Calculated properties

[RPBE on r2SCAN geometries] HfO2, O primary knock-on atom (PKA), baddeleyite-type monoclinic cell, a < b < c, β = 99°, recoil atom bonded to 3 Hf, 192-atom supercell at 0 K, PKA direction [0.56 1 0.7], 55° off the direction to a bonded neighbour, impact parameter 0.8 Å to the O atom 2.7 Å ahead, single trajectory, PKA energy 35.7 eV (remark: not checked against measurements): potential energy over the perfect crystal's (at the trajectory's highest frame) = 24.37 eV